Computed values

formula & symmetry & case & functional & result \\
\hline
monoclinic KV2O5 & C2/m & - & r2SCAN & atomic volume 12.6 A^3/atom \\
rhombohedral Nb7C6 & R-3 & - & r2SCAN & enthalpy of formation -0.69 eV per atom \\
monoclinic Zn29GeTe24S6 & C2 & - & HSEsol & ρ 5.51 g cm⁻³; energy relative to competing phases 43 meV/atom \\
Y2SnSb & Cmcm & - & r2SCAN & shear elastic modulus 37 GPa; E 92 GPa \\
Th7Co4Ge2Si7 & Pm & - & r2SCAN & computed E_gap 0.00 eV \\
monoclinic Mg2PdO4 & Cm & - & r2SCAN & ρ 4.77 g cm⁻³; energy relative to competing phases 38 meV/atom; cohesion energy 4.61 eV per atom \\
Mg2V2C & P-3m1 & - & LDA & atomic volume 14.3 A^3/atom \\
rhombohedral ScTaC2 & R-3m & (10-14)-oriented surface, sites: 1 & RPA, on RPBE's structures & E_ads(H) from the RPA -0.62 eV \\
monoclinic Ag2HgSiSeS3 & Cm & - & HSE06 & computed E_gap 1.34 eV \\
Na4TiTeSe3 & P21 & (10-1) surface & r2SCAN+rVV10 & VBM depth below vacuum 4.73 eV \\
orthorhombic Y4Pt2N & Pbam & - & r2SCAN & ρ 7.96 g cm⁻³; energy relative to competing phases 190 meV/atom; cohesion energy 5.85 eV per atom; N(E_F) 0.69 per eV per atom \\
cubic Hg3Te2F2 & I213 & - & r2SCAN+rVV10 & enthalpy of formation -0.82 eV per atom \\